Formula & Symmetry & Functional & Mean Bader basin volume (Hg) [Å³] & Mean Bader basin volume (C) [Å³] & Mean Bader basin volume (N) [Å³] & Mean Bader basin volume (H) [Å³] & Mean Bader basin volume (Br) [Å³] \\
\hline
C$_{8}$H$_{6}$Br$_{2}$HgN$_{4}$ & P2$_{1}$/c, no. 14 & r2SCAN+rVV10 & 21.9 & 9.5 & 15.5 & 6.0 & 35.4 \\